InB₃N₂P₂ (space group P3m1) | PBEsol | formation energy: -0.09 eV per atom
SnTiSr₂O₆ (space group P4mm) | LDA | formation energy: -3.09 eV per atom
Cs2Cd2Cl3Br3 (space group P-6m2) | PET-OMAD-S (machine-learned potential) | formation energy: -1.46 eV per atom
ZrSi3C2Ge2 (space group Pm) | r2SCAN | formation energy: 0.06 eV per atom
ordered Cd₀.₅Hg₀.₅S₀.₅Te₀.₅ (space group R3m) | MACE-MPA-0 (machine-learned potential) | formation energy: -0.30 eV per atom
InBAs₂ (space group P3m1) | PET-OMat-S (machine-learned potential) | formation energy: 0.26 eV per atom
NiKS₆I (space group P312) | BLYP (remark: doubtful: it includes the strain energy of another functional's geometry) | formation energy: 0.10 eV per atom
SiC (space group P6̄m2) | PBE | formation energy: 1.03 eV per atom [measured: SiC (3C, F-43m): formation enthalpy = -66.9 kJ/mol (300 K)]
Mn₆AgTbO₈ (space group R3) | PBE+U | formation energy: -1.89 eV per atom
PtCoFe6 (space group R-3m) | PBEsol | formation energy: -0.02 eV per atom
NiCoPtAl3 (space group P4mm) | vdW-DF2 (remark: doubtful: it includes the strain energy of another functional's geometry) | formation energy: -0.67 eV per atom
ScAl3O6 (space group Cm) | PBE | formation energy: -2.88 eV per atom
Sn₂HfSr₃O₉ (space group Cmmm) | PBEsol | formation energy: -2.71 eV per atom
NiWTi₂Si₄ (space group Pm) | PET-OMat-S (machine-learned potential) | formation energy: -0.39 eV per atom
ordered Hf₀.₂₅Ti₀.₇₅Si₀.₅Ge₀.₅ (space group Pm) | r2SCAN (remark: doubtful: it includes the strain energy of another functional's geometry) | formation energy: -0.69 eV per atom
GaAl5P6 (space group P3m1) | PBE (remark: doubtful: it includes the strain energy of another functional's geometry) | formation energy: -0.62 eV per atom